DFT results

| formula | symmetry | theory | remark | formation energy [eV/atom] | expt. |
|---|---|---|---|---|---|
| Ti$_{6}$C$_{3}$N$_{2}$ | C2/m | vdW-DF2 | - | -1.23 | - |
| strontium silver copper sulfide Sr$_{2}$AgCuS$_{4}$ | C2/m | r2SCAN | - | -1.22 | - |
| Cu-Zn-Al compound Cu$_{3}$ZnAl$_{2}$ | P4/mmm | LDA | - | -0.18 | - |
| magnesium yttrium oxide MgY$_{2}$O$_{4}$ | Fd-3m | PBEsol | - | -3.23 | - |
| NaAgAsCl$_{6}$ | C2 | r2SCAN+SOC | - | -0.94 | - |
| lanthanum silver oxide LaAgO$_{3}$ | R-3c | PBEsol | - | -1.75 | - |
| Nb2AlSb3 | P-4m2 | rSCAN | - | -0.34 | - |
| beryllium gallium aluminum selenide BeGaAlSe$_{4}$ | I-4 | PET-OMAD-S (machine-learned potential) | - | -0.72 | - |
| Lu-Pd compound LuPd | Cmcm | PET-MAD-S 1.6 (machine-learned potential) | - | -0.95 | - |
| W-Ru-Al-Ga compound W$_{2}$Ru$_{6}$Al$_{3}$Ga | I4mm | SCAN+rVV10 | doubtful: it includes the strain energy of another functional's geometry | -0.54 | - |
| tantalum ruthenium antimonide TaRu$_{2}$Sb | P4/mmm | PET-MAD-S 1.6 (machine-learned potential) | - | -0.09 | - |
| CuC$_{2}$N$_{2}$S$_{2}$ | P-1 | r2SCAN+D3(BJ) | not the ground state | 0.19 | - |
| barium platinum boride BaPt$_{3}$B$_{2}$ | P6/mmm | HSE06 | doubtful: it includes the strain energy of another functional's geometry | -0.46 | - |
| TiNb2CN2 | Amm2 | LAK | doubtful: it includes the strain energy of another functional's geometry | -0.94 | - |
| silver zinc aluminum selenide AgZnAlSe$_{3}$ | Cm | MACE-MPA-0 (machine-learned potential) | - | -0.64 | - |
| ordered HfSe$_{1.5}$S$_{0.5}$ | P-3m1 | r2SCAN+D3(BJ) | - | -1.63 | - |
| Cu2ZrAs2 | P-3m1 | WC | - | -0.48 | - |
| strontium calcium silver arsenide SrCaAgAs | F-43m | PET-OMAD-S (machine-learned potential) | - | -0.70 | - |
| Ga$_{2}$B$_{2}$P$_{3}$Sb | R3m | r2SCAN | - | -0.16 | - |
| Si3Ge5 | P-43m | PET-OMat-S (machine-learned potential) | - | 0.02 | - |
| nickel monoaluminide | Pmmn | LDA | - | -0.62 | NiAl (B2, Pm-3m): formation enthalpy = -120 kJ/mol, or -0.61 eV/atom |
| hafnium tantalum iridium oxide Hf$_{2}$TaIrO$_{8}$ | Cmm2 | r2SCAN | - | -2.88 | - |
| In$_{6}$N$_{4}$PAs | P3m1 | HSE06 | doubtful: it includes the strain energy of another functional's geometry | 0.09 | - |
| RbLaPbF6 | P3 | PBEsol | - | -3.25 | - |
| ZrZnCoAl | F-43m | RPA@PBEsol | doubtful: it includes the strain energy of another functional's geometry | -0.37 | - |
| In2Ga3AlN6 | P3m1 | MS1 | - | -0.37 | - |
| strontium bismuth zirconium oxide SrBi$_{2}$ZrO$_{6}$ | R-3 | SCAN+rVV10 | - | -2.36 | - |
| In2GaBSbP3 | Pmm2 | PET-OMAD-S (machine-learned potential) | - | -0.05 | - |
| Sc3RuAg2 | P4/mmm | r2SCAN | - | -0.45 | - |
| Ba$_{5}$Sb$_{4}$O$_{15}$ | P-3m1 | PBEsol | - | -2.14 | - |
| Zr-Pd-Zn compound Zr$_{3}$PdZn$_{2}$ | P4mm | LDA | - | -0.38 | - |
| Re3MoSe2Te6 | P3m1 | HSE06 | doubtful: it includes the strain energy of another functional's geometry | -0.04 | - |